Calculated properties

MnF4 in I41/a, (211) surface, ending in F over F and 3 F by r²SCAN+U => surface energy 0.3 J/m²
Bi in C2/m, (001) surface, ending in Bi over Bi by r²SCAN+rVV10 => surface energy 0.4 J/m² [measured: Bi (phase not stated): mean surface energy = 0.5 J/m² (513 K)]
LiRuIn₂ in Fm-3m, no. 225, (111) face, a half-occupied layer of Li termination above In by r2SCAN => surface energy 0.9 J/m²
Sr5Nb4O15 in P-3c1, (10-10) surface, ending in O over Sr2NbO2 by r2SCAN => surface energy 1.1 J/m²
Ta2Co2AlSb in I-42d, (001) surface, ending in half a plane of Co over Ta2AlSb by r2SCAN => surface energy 2.7 J/m²
half-Heusler MgAuSn in F-43m, no. 216, (100) face, a half-occupied layer of Au termination above MgSn by r2SCAN => surface energy 1.0 J/m²
beta-Al2TiO5 in Cmcm, (011) surface, ending in O over TiO by r2SCAN => surface energy 1.0 J/m²
Al₅C₃N in P6₃mc, no. 186, (21-30) face, Al₃CN termination above Al₄C₄ by r2SCAN => surface energy 1.8 J/m²
Cu₃SbSe₄ in I-42m, no. 121, (102) face, Se termination above Cu₃SbSe₂ by r2SCAN => surface energy 0.3 J/m²
Ca2HfS4 in Cmmm, (010) surface, ending in half a plane of HfS2 over S by r2SCAN => surface energy 0.5 J/m²
CaN₂F₂ in C2/m, no. 12, (10-2) face, NF termination above Ca by r²SCAN+rVV10 => surface energy 0.3 J/m²
Al(OH)₂I·2H₂O in C2/c, no. 15, (010) face, 2 H termination above 2 O by r²SCAN+rVV10 => surface energy 0.3 J/m²
Pr₄NS₃Cl₃ in P6₃mc, no. 186, (11-20) face, Cl (out of PrSCl) termination above PrS (out of PrSCl) and Pr₂NSCl by r2SCAN => surface energy 0.4 J/m²
C15 HfCo2 in Fd-3m, (100) surface, ending in half a plane of Hf over 2 Co by r2SCAN => surface energy 2.6 J/m²
Zr9S2 in I41/amd, (110) surface, ending in 2 Zr over 2 Zr and 2 Zr by r2SCAN => surface energy 1.8 J/m²
DyAsTe in Pnma, no. 62, (001) face, Dy termination above Te by r2SCAN => surface energy 0.9 J/m²